Computed values

1. Be5Fe2Al4 (C2/m, monoclinic): DFT-LDA DOS near E_F (about ±0.4 eV) 0.374 states/eV per atom
2. ZnMn2Se4 (I4_1/amd, tetragonal), point defect Cu_Zn, on 1 of 4 sublattice sites: GGA-PBE lattice parameter along the a axis 7.527 angstrom, length of lattice vector c 10.60 angstrom, mean dopant–neighbour distance over the 4 closest atoms 2.422 angstrom, volume change per atom -1.606 %
3. FeTeS (Pmn2_1, orthorhombic), (100) face, 7.2 Å thin film: LDA+U (remark: doubtful: the gap is so narrow that the bands may be crossed or inverted) calculated minimum direct band gap 0.077 eV
4. Fe2CoPd (Cmcm, orthorhombic), (001) face, 6.1 Å thin film: GGA-PBEsol mean nearest-neighbour distance 2.446 angstrom, separation of the film's two opposite outermost atomic planes 4.155 angstrom, shortest interatomic distance d_min 2.337 angstrom
5. Hg2ZnTe3 (C2, monoclinic), point defect Li_i^{×}, supercell size: 24 atoms: GGA-PBEsol largest displacement of a host atom 0.602 angstrom
6. ZrTi3N4 (C2/m, monoclinic), (010) face, 4.6 Å thin film: r²SCAN+D3(BJ) (remark: doubtful: it includes the strain energy of another functional's geometry) surface energy 3.44 J m⁻²
7. Mg5ZnS6 (Cmmm, orthorhombic), point defect V_S^{×} (site 2 of 4), supercell size: 24 atoms: GGA-PBEsol calculated maximum gap around the Fermi energy 1.714 eV, calculated HOMO-LUMO energy gap ΔE_HL 1.714 eV
8. CsCl-type KCl, (110) face, 13.6 Å thin film: GGA-PBE mean nearest-neighbour distance 3.289 angstrom, separation of the film's two opposite outermost atomic planes 10.86 angstrom, shortest interatomic distance d_min 3.257 angstrom
9. ilmenite-type MgSnO3 (R-3, rhombohedral), (11-20) face, 10.5 Å thin film: PBE+D3 calculated minimum direct band gap 1.374 eV
10. Ge2STe (Cm, monoclinic), point defect I_S, biaxial strain: -2%, strain plane: (100) ({0001} in the hexagonal basis), I doping level: 14.3%: GGA-PBEsol calculated HOMO-LUMO energy gap ΔE_HL 0.000 eV
11. tetradymite-type Sb2SeTe2, 2D form, 2-layer slab: PBE+D3(BJ) cleavage energy E_cl 0.46 J m⁻²
12. NbSiC2 (P3m1, trigonal), point defect Zr_Nb, on 1 of 9 sublattice sites: GGA-PBEsol lattice parameter along the a axis 3.211 angstrom, length of lattice vector c 5.485 angstrom, mean dopant–neighbour distance over the 4 closest atoms 2.162 angstrom, volume change per atom 0.801 %